First-principles data

vacuum-separated ZrO2 (001) slab containing 6 cation planes and constructed from the non-centrosymmetric orthorhombic structure (space group Pca2_1), polar axis c, at -1.5% biaxial strain, with 1 × (OH⁻ added on the positive face and H⁺ added on the negative face) per 26 Å² cell by r2SCAN+rVV10 (remark: not checked against measurements; rough, as the bare film leaves this phase) -> H2O adsorption energy per pair of charges placed on the faces, relative to the clean slab (negative if exothermic) -0.795 eV
vacuum-separated Hf0.5Zr0.5O2 (001) slab containing 6 cation planes and constructed from the non-centrosymmetric orthorhombic structure (space group Pca2_1), polar axis c, Hf and Zr in alternate planes, 1×2 cell, with 2 × (OH⁻ added on the positive face and H⁺ added on the negative face) per 53 Å² cell by one-shot HSE06 on r2SCAN+rVV10 orbitals and geometries (remark: not checked against measurements; rough, as the bare film leaves this phase) -> H2O adsorption energy per pair of charges placed on the faces, relative to the clean slab (negative if exothermic) -0.624 eV
a free-standing (001) film of 6 cation layers cut from tetragonal (P42/nmc) HfO2, indexed on a 3.6 × 3.6 × 5.2 Å cell, with 1 × (O added as a peroxide) on each face per 25 Å² cell by r2SCAN on r2SCAN+rVV10 geometries (remark: not checked against measurements; the bare film is only metastable; it may have no barrier to the lower form; only metastable) -> surface peroxide formation energy E_f per extra O atom (bare slab reference, O2 reservoir, negative if favorable) 0.093 eV